Calculated properties

According to MACE-MPA-0 (machine-learned potential), rhodium at the niobium position in L12 NbRu3 (Pm-3m, No. 221) (on 1 of 8 sublattice sites) has a substitution energy E_sub of 1.11 eV.
According to PBEsol+D3(BJ), S substituting for N (site 1 of 5) in InAl5N5As (P3m1) (1 in 15) (remark: doubtful: it includes the strain energy of another functional's geometry) has a substitution energy E_sub of 1.95 eV.
According to rVV10, arsenic at the sulfur position (site 1 of 3) in TiPt4S3Se7 (P3m1, No. 156) (on 1 of 9 sublattice sites) has a substitution energy E_sub of 0.49 eV.
According to HSE, calcium at the barium position in Ba2Au4Sn3Sb (C222, No. 21) (on 1 of 6 sublattice sites) has a substitution energy E_sub of 0.77 eV.
At the PET-OMat-S (machine-learned potential) level, lead at the thallium position (12-fold site) in AgTl3Te2 (P21/c, No. 14) (on 1 of 12 sublattice sites) shows a substitution energy E_sub of 0.34 eV.
At the r²SCAN level, aluminum at the boron position in AlB2-type vanadium diboride (on 1 of 16 sublattice sites) shows a substitution energy E_sub of 4.52 eV.
According to r²SCAN, arsenic at the sulfur position in laurite (ruthenium disulfide) (on 1 of 16 sublattice sites) has a substitution energy E_sub of 1.33 eV.
At the r2SCAN+rVV10 level, silver at the titanium position in TiNb3C2As2 (P3m1, No. 156) (on 1 of 4 sublattice sites) shows a substitution energy E_sub of 5.27 eV.
According to HSE, Se substituting for Te in Y2TeS (R3m) (1 in 13) (remark: doubtful: it includes the strain energy of another functional's geometry) has a substitution energy E_sub of -0.62 eV.
At the PET-MAD-S 1.6 (machine-learned potential) level, Rb substituting for Cs in Cs2PdI2Cl4 (I4/mmm) (1 in 8) shows a substitution energy E_sub of 0.24 eV.
According to LAK, nickel at the cobalt position in Co2AuSn4 (R-3m, No. 166) (on 1 of 8 sublattice sites) (remark: doubtful: it includes the strain energy of another functional's geometry) has a substitution energy E_sub of -0.95 eV.
According to MACE-MPA-0 (machine-learned potential), aluminum at the zinc position in lithium niobate-type zinc metagermanate (on 1 of 8 sublattice sites) has a substitution energy E_sub of -3.63 eV.
According to SevenNet-0 (machine-learned potential), Pb substituting for Ba in Ba2ZnReO6 (Fm-3m) (1 in 8) has a substitution energy E_sub of 4.20 eV.
According to rev-vdW-DF2, tantalum at the aluminum position in nickel aluminate (I41/amd, No. 141) (on 1 of 8 sublattice sites) (remark: doubtful: it includes the strain energy of another functional's geometry) has a substitution energy E_sub of 1.43 eV.
At the MACE-MPA-0 (machine-learned potential) level, magnesium at the indium position in orthorhombic indium monosulfide (on 1 of 16 sublattice sites) shows a substitution energy E_sub of -0.67 eV.
At the GGA-PBEsol level, Ti substituting for Hf in cubic Hf3N4 (I-43d) (1 in 12) shows a substitution energy E_sub of 0.91 eV.
According to HSE, tungsten at the scandium position (13-fold site) in Sc4HfRu (P4/mmm, No. 123) (on 1 of 16 sublattice sites) has a substitution energy E_sub of 2.34 eV.
According to MACE-MPA-0 (machine-learned potential), gold at the hafnium position (13-fold site) in Hf3Te2 (I4/mmm, No. 139) (on 1 of 15 sublattice sites) (remark: doubtful: it includes the strain energy of another functional's geometry) has a substitution energy E_sub of 0.86 eV.
At the LDA level, indium at the zinc position in chalcopyrite zinc silicon nitride (on 1 of 8 sublattice sites) (remark: doubtful: it includes the strain energy of another functional's geometry) shows a substitution energy E_sub of 2.97 eV.
According to r²SCAN, gallium at the tin position in SnGe2As4 (P-42m, No. 111) (on 1 of 4 sublattice sites) has a substitution energy E_sub of -0.02 eV.
According to GGA-PBEsol, tin at the antimony position (site 1 of 4) in Al7P2AsSb4 (R3m, No. 160) (on 1 of 16 sublattice sites) has a substitution energy E_sub of 0.93 eV.
According to r²SCAN, chlorine at the oxygen position in PtCoO2 (R-3m, No. 166) (on 1 of 14 sublattice sites) has a substitution energy E_sub of 4.07 eV.
According to rev-vdW-DF2, tantalum at the niobium position in NbReS4 (P-1, No. 2) (on 1 of 6 sublattice sites) (remark: doubtful: it includes the strain energy of another functional's geometry) has a substitution energy E_sub of -0.20 eV.
At the r2SCAN+SOC level, nitrogen at the tellurium position in Zr5Te4 (I4/m, No. 87) (on 1 of 12 sublattice sites) (remark: doubtful: it includes the strain energy of another functional's geometry) shows a substitution energy E_sub of 0.56 eV.